Simulation summary

r2SCAN on r2SCAN+rVV10 geometries run on Si0.5Ge0.5(100)-(2×1):Cl with one Cl per dimer atom, F atom (bonded to Ge of the surface) of reacted NF3 (split into FN (on Ge and Si), F (on Si) and F (on Ge)), adsorbed at a surface density of 0.82 × 10¹⁴ per cm² (remark: one random arrangement of the alloy; other products may be lower) finished: atoms-in-molecules (AIM) charge on F in the ground state = -0.74 e, Bader charge on F in the core-hole state, including the charge of the hole = -0.03 e, Bader electrons gained by the adsorbate upon core-hole creation (overestimates the charge transfer) = 0.27
PBEsol on r2SCAN geometries run on titanium diboride (space group P6/mmm, hexagonal), vacancy-mediated Mn diffusion, substitutional on the Ti site, paired with a Ti vacancy, chemical potentials limited by the elemental phases or spontaneous vacancy formation, competing compounds neglected (remark: the same calculation in r2SCAN missed its lab check; may not be converged with the cell's size; diffusion in real samples may be far faster) finished: activation energy for diffusion including vacancy formation in the titanium-rich limit = 10.94 eV, activation energy for diffusion including vacancy formation in the boron-rich limit = 7.55 eV
r2SCAN+rVV10 run on uncovered (111) face of CoSi2 with a terminal silicon–cobalt–silicon trilayer, surface Si atom (bonded to Co, and to 2 Cl and P of the adsorbate; 1.1 Å above the adsorbate-free surface's top heavy atom) beside reacted PCl3 (split into P (on Co and Si), 2 × Cl (on Si) and Cl (on Co and Si)), adsorbed at a surface density of 0.91 × 10¹⁴ per cm² (remark: other products may be lower) finished: Si-Co bond distance = 2.21 Å, minimum substrate–adsorbate bond length d(Si–Cl) = 2.06 Å, maximum bond length r_max(Si–Cl_ads) = 2.15 Å, Si(surface)-P(adsorbate) bond distance = 2.37 Å
r2SCAN run on gallium arsenide, (Si(Ga) + Zn(Ga)) complex, defect charge of 0 finished: Ga Bader charge (mean of 4 atoms, 5.3 Å from defect centre) = 0.67 e, net Bader charge of one gallium atom located 6.0 Å from the centre of the defect = 0.67 e
r2SCAN+rVV10 run on tetragonal (P42/nmc) HfO2 doped with Mg on 3.12% of the cation sites, with compensating vacancies on 1.56% and uncompensated vacancies on 1.56% of the O sites, fully relaxed Hf31MgO62 supercell, one special quasi-random structure (remark: the tetragonal cell is distorted, and is tetragonal only on average) finished: crystallographic density = 10.342 g/cc
HSE06 run on ordered Hf0.5Zr0.5O2 (space group Pc, monoclinic), (F(O) + La(Zr)) complex, ferroelectric orthorhombic phase with alternating (001) planes of Hf and Zr, q = -1, S = 1/2, at the O site neighboring 1 Hf and 2 Zr at 2.11 Å on average, near-C1 symmetry (remark: this charge is never the stable one) finished: total spin-up minus spin-down population of the F atoms = 0.02 electrons, total spin-up minus spin-down population of the Hf atoms = 0.10 electrons, total spin-up minus spin-down population of the La atoms = 0.00 electrons, total spin-up minus spin-down population of the O atoms = 0.28 electrons, total spin-up minus spin-down population of the Zr atoms = 0.60 electrons
rev-vdW-DF2 run on the reaction CH3NH2* → CH3* + NH2* on Si/Ti-terminated Ti5Si3(0001) (remark: not checked against measurements; the program warned about an electronic state) finished: ΔE_rxn (species adsorbed separately) = -1.96 eV
PBEsol ΔSCF on r2SCAN+rVV10 geometries run on bare Si(100), with buckled dimers (p(2×2)), C atom (in C12H29N3Ta; bonded to N and 3 C) of reacted Ta(NtBu)(NEt2)3 (split into C12H29N3Ta (on Si) and C4H10N (on Si)), coverage 0.42 per nm² (remark: its lab check passed, but had no case like this; other products may be lower) finished: C 1s binding energy (referenced to the vacuum level of the adsorbate-free surface, calibrated to one measured line) = 291.29 eV
r2SCAN ΔSCF on r2SCAN+rVV10 geometries run on uncovered (111) face of aluminum, C atom (in C3H9Pt; bonded to 3 H and Pt; C-Pt 2.20 Å) of reacted Pt(MeCp)Me3 (split into C3H9Pt (on Al) and C6H7 (on Al)), adsorbed at a surface density of 0.91 × 10¹⁴ per cm² (remark: its lab check passed, but had no case like this; other products may be lower) finished: C 1s core-level binding energy relative to EF (calibrated against one experimental peak) = 283.84 eV
BEEF-vdW on rev-vdW-DF2 geometries run on bare (100) surface of TiC, ordered monolayer of the thiol C8H18S (R-SH → RS* + ½ H2, R = octyl), molecular coverage 5.36 nm⁻², 1 per periodic cell (remark: not checked against measurements) finished: reaction energy per molecule relative to the uncoated surface and gas-phase molecules (negative = favorable) = -0.73 eV, surface work function prior to functionalisation = 4.64 eV
PBEsol on rescaled r2SCAN geometries run on copper (space group Fm-3m, cubic), Mn-O pair (Mn on Cu's site and interstitial O), 108-atom host supercell (remark: not checked against measurements) finished: maximum binding energy among the configurations examined (attraction positive) = 0.531 eV
r2SCAN run on amorphous In-Ga oxide (In:Ga = 1:5), O atom (bonded to 1 In and 3 Ga; to 1 In and 2 Ga without the defect; 3.06 Å from the defect) at an O vacancy (charge +2; the missing O was bonded to 3 Ga; nearest metals Ga at 2.1 Å, Ga at 2.3 Å, Ga at 2.7 Å, Ga at 2.7 Å and Ga at 3.8 Å) (remark: not checked against measurements; a learned potential made the glass; without the cell's charged background, about 0.2 eV higher per unit of positive charge; with the core hole its sign may differ) finished: initial-state chemical shift of the O 1s binding energy from its mean in the defect-free film = 1.06 eV, initial-state O 1s core-level binding energy shift relative to the same atom in the defect-free structure = 1.10 eV
RPBE//r2SCAN+rVV10 run on initially bare bixbyite Y2O3(111), after adsorbing 9.3 HBr per nm², 1.94 nm² cell (remark: a rebuilt layer, which a real surface needn't reach) finished: vacuum-level shift ΔE_vac from the unmodified surface, with the slab-interior potential as reference = 1.34 eV
RPBE on rescaled PBEsol geometries run on cobalt (space group Fm-3m, cubic), free-standing 0.99 nm diameter [110] nanowire, periodic cell containing 18 atoms (remark: not checked against measurements) finished: formation energy per atom relative to the parent bulk crystal at 0 K = 0.590 eV atom⁻¹, excess energy per unit nominal surface area at 0 K = 2.14 J/m²
r2SCAN run on S-doped GaSb (F-43m, 2.7×10²⁰ cm⁻³, 1.56% of Sb sites substituted), neutral dopant repeated periodically, cell clamped at the dopant-free r2SCAN+rVV10 lattice, SO coupling ignored (remark: the same calculation in HSE06 missed its lab check; the sampled k-points may miss some valleys) finished: optical band gap widening (undoped host, same electron concentration, jellium background) = 0.454 eV, optical effective mass of the undoped host with the same number of electrons added in a jellium background = 0.152 m0, Drude plasma frequency of the pristine host with the same electron concentration and a uniform compensating background = 1.58 eV
rev-vdW-DF2 run on N(CH3)2 adsorbed on O-precovered Mo(321) with 13.2 O atoms per nm², A = 1.67 nm² (remark: the layer has a lower arrangement that the search missed) finished: q_Bader(ads) = -0.31 e, change in surface work function after adsorption = -0.51 eV, largest harmonic frequency of the adsorbed species = 3098 cm-1